Calculations on CuPN2 in I-42d with PBE yield a density of 5.20 g/cm3, an E_hull (compound itself excluded from the hull) of 70 meV atom⁻¹ and a cohesion energy of 4.49 eV per atom.